LAK on r²SCAN geometries run on a-GaZnO (Ga:Zn = 2:1), O atom (bonded to 4 Ga at 1.82 to 2.24 Å), pristine structure from quench run 5 (remark: such values missed their lab check; a learned potential made the glass) finished: quadrupole coupling C_Q of ¹⁷O = 3.02 MHz
DFT (PBEsol) run on TiO₂ (anatase, 16 f.u.) with Gd on 1 of the Ti sites and F on 1 of the O sites, most stable configuration found, fully relaxed cell (remark: the same calculation in r2SCAN+rVV10 missed its lab check; the rutile cell can't hold a distortion that may lower it; these methods wrongly put other TiO2 phases below rutile) finished: energy relative to the rutile phase = -67.0 meV per formula unit
one-shot HSE06 on r²SCAN+rVV10 orbitals and geometries run on unsupported 8-cation-layer HfO₂ (201) slab cleaved from the antipolar Pbca phase, Miller indices referred to a 10.0 × 5.2 × 5.0 Å cell, 6 H₂O adsorbed per 74 Å² surface cell on each side (remark: not checked against measurements) finished: energy relative to the bulk monoclinic (P21/c) phase and free H2O at 0 K = 43.4 meV per cation, energy of the crystal that it was cut from relative to the bulk monoclinic (P21/c) phase = 56.9 meV per cation
r²SCAN+rVV10 run on α-cristobalite SiO2(101) with 4.9 single silanols per nm², reaction O-VO(OiPr)2* → O-VO(OH)(OiPr)* + MeCH=CH2 (alkene elimination; following O-H* + VO(OiPr)3 → O-VO(OiPr)2* + iPrOH; the grafted V is bonded to one O of the surface), 1.63 nm² cell finished: zero-point correction to the activation barrier = -0.16 eV, zero-point correction to the reaction energy (to the separated products) = -0.15 eV
RPBE molecular dynamics run on single layer of WS₂, one impact of a neutral 5 eV Cl atom, 0 K slab, normal-incidence trajectory whose line lies 0.49 Å from S at the top and 1.42 Å from W 1.6 Å under the top (remark: not checked against measurements; one trajectory, not a mean) finished: greatest depth of the Cl (below the host's highest atom, negative above it) = -1.34 Å, greatest recoil energy of any of the slab's atoms = 2.07 eV
HSE06-D3(BJ) run on bare (100) facet of MgO, band of the Si-C stretch of CH3 bonded to Mg and Si (mixed with the symmetric Si-C stretch of CH3 bonded to Si; one mode per cell) at the reacting site after the step SiMe3(NMe2) → SiMe3* + NMe2*, cell area 1.4 nm² (remark: such values missed their lab check in r2SCAN+rVV10; the product may have lower forms) finished: harmonic wavenumber = 615 cm-1
DFT (r2SCAN) run on regular Si-Si bond with added H and F near the interface of Si4O5N2 on Si(001), at a depth of 1.0 Å in the Si from interface 1 (remark: one site in one model; not checked against measurements) finished: passivation reaction energy (negative if exothermic) exchanging atoms with H2 molecules and F2 molecules (Fermi level at mid-gap of Si) = -4.07 eV, passivation reaction energy (negative if exothermic) from HF (Fermi level at mid-gap of Si) = -1.26 eV
optB86b-vdW on r²SCAN geometries run on Ni₂Si [Pnma, no. 62], Ca-on-Si substitution (Ca_{Si}) (remark: not checked against measurements) finished: solution energy (against bulk Ca and bulk Si) = 2.38 eV